* Rb2PdF3Cl (Amm2): HISS calculated direct band gap 4.794 eV
* InGaB2As4 (P1), (010) surface, 7.4 Å film: HSE06 hybrid DFT calculated direct band gap 1.462 eV
* HgZn2S3 (P3m1), (11-20) facet, film 7.8 angstroms in thickness: HISS calculated direct band gap 3.060 eV
* rutile MgF2, (110) facet, film 13.1 angstroms in thickness: TM calculated direct band gap 5.976 eV [observed: bulk MgF2 (P42/mnm): optical gap 11.8 eV (single crystal)]
* SbTeSe (C2/m): HSE12s calculated direct band gap 0.772 eV
* Al2BP2As (I-4m2): HSE06@PBE calculated direct band gap 1.661 eV
* KAuS3 (C2/c): r2SCAN meta-GGA calculated direct band gap 2.272 eV
* PbSnPo2 (R-3m): HSE06 hybrid DFT calculated direct band gap 0.219 eV
* Sc2S2Se (Immm), (100) facet, film 11.1 angstroms in thickness: HSE12s calculated direct band gap 2.134 eV
* K5AuCl4 (C2/m), (100) surface, 12.9 Å film: HSE12s+SOC calculated direct band gap 3.445 eV
* ZnPS3 (P-1), 2D sheet, 1L: HISS calculated direct band gap 4.924 eV
* AuO (C2/c), (001) facet, film 5.1 angstroms in thickness: DFT (PBEsol) calculated direct band gap 0.265 eV